## Au6PdPt in P4/mmm, -1.2% (001) biaxial strain
DFT (PBE) results
lattice constant a: 4.064 Å
lattice constant c: 8.330 Å
density: 17.91 g/cm³
mean distance to the nearest neighbour: 2.873 Å
shortest distance from Pt to its first shell of neighbours: 2.873 Å
longest distance from Pt to its first shell of neighbours: 2.914 Å

## Ni4GeSi3 in Pm, at 4 GPa
DFT (PBE) results
lattice constant a: 5.217 Å
lattice constant b: 3.346 Å
lattice constant c: 5.638 Å
density: 6.608 g/cm³
mean distance to the nearest neighbour: 2.290 Å
shortest distance from Si to its first shell of neighbours: 2.269 Å

## NbTaO5 in C2/m
DFT (r2SCAN) results
lattice constant a: 7.681 Å
lattice constant b: 7.720 Å
lattice constant c: 6.823 Å
density: 6.064 g/cm³
mean distance to the nearest neighbour: 1.928 Å
β of the conventional cell: 106.7 °

## ordered chalcopyrite zinc tin phosphide
DFT (PBEsol) results
lattice constant a: 5.622 Å
lattice constant c: 11.28 Å
density: 4.583 g/cm³
mean distance to the nearest neighbour: 2.400 Å
measured: a = 5.652, c = 11.305 Å (chalcopyrite, 298 K), density 4.527 g/cm³ (chalcopyrite, X-ray)

## SnPbSe3, atomically thin sheet
rev-vdW-DF2 results
lattice constant a: 3.991 Å
mean distance to the nearest neighbour: 2.792 Å
height between the outermost atoms: 7.267 Å
shortest distance from Se to its first shell of neighbours: 2.772 Å
longest distance from Se to its first shell of neighbours: 2.812 Å

## SiO2 in Fddd
DFT (PBEsol) results
lattice constant a: 4.738 Å
lattice constant b: 9.483 Å
lattice constant c: 14.80 Å
density: 2.400 g/cm³
mean distance to the nearest neighbour: 1.616 Å
measured: SiO2 (phase not stated): density 2.65 g/cm³ (crystalline)

## MoNb in R-3m
DFT (PBEsol) results
lattice constant a: 3.073 Å
lattice constant c: 12.30 Å
density: 9.350 g/cm³
mean distance to the nearest neighbour: 2.711 Å
shortest distance from Mo to another atom: 2.711 Å

## PdPt2Fe6Mn in P4mm
DFT (PBEsol) results
lattice constant a: 2.706 Å
lattice constant c: 16.82 Å
density: 11.95 g/cm³
mean distance to the nearest neighbour: 2.522 Å
shortest distance from Mn to its first shell of neighbours: 2.393 Å
longest distance from Mn to its first shell of neighbours: 2.397 Å